DFT results

With TASK, we obtain for a Si vacancy near the interface of Al2O3 on 4H-SiC(0001) (1.4 Å into the 4H-SiC from interface 2, the C face, (000-1), of 4H-SiC against Al2O3, at a site bonded to 4 C) (remark: one site in one model; a metastable level in HSE06; the defect moves or rebonds away from this site; includes a wider rearrangement of the stack; not converged with the cell's size; the same calculation in HSE06 missed its lab check) an ε(+2/+1) − E_VBM, 4H-SiC of 2.46 eV. With r2SCAN, we obtain for a Si vacancy near the interface of nitrided SiO2 on the polar faces of 4H-SiC (3.2 Å into the 4H-SiC from interface 1, the Si face, (0001), of 4H-SiC against nitrided SiO2) (remark: one site in one model; a metastable level in HSE06; the defect moves or rebonds away from this site; a broken-symmetry spin state; the same calculation in HSE06 missed its lab check) an ε(0/-1) − E_VBM, 4H-SiC of 1.26 eV.